First-principles data

## amorphous In-Ga-O with In:Ga = 3:1, O atom (bonded to 3 In and 1 Ga; 3.88 Å from the defect) at interstitial H (charge -1; as a hydroxyl; nearest metals Ga at 2.7 Å, Ga at 2.7 Å, In at 2.8 Å, In at 2.8 Å and Ga at 3.2 Å)
LAK on r2SCAN geometries results
remark: such values missed their lab check; a learned potential made the glass; metals trap two of the electrons, and in HSE06 such forms are almost never as stable as charge +1; includes a lasting rearrangement of the glass
electric quadrupole coupling constant C_Q of the O-17 nucleus: 2.33 MHz

## amorphous Ga-Zn-O with Ga:Zn = 1:5, Zn atom (bonded to 5 O at 1.94 to 2.41 Å), melt-quench model no. 7, without defects
LAK on r2SCAN geometries results
remark: such values missed their lab check; a learned potential made the glass
⁶⁷Zn quadrupolar coupling constant C_Q: 29.3 MHz